Ti<sub>6</sub>CO<sub>2</sub> in P-31m | HISS | volume 12 Å³/atom
Ti<sub>2</sub>CoPd<sub>2</sub>Si<sub>4</sub> in P-3m1 | GGA-PBEsol | volume 15 Å³/atom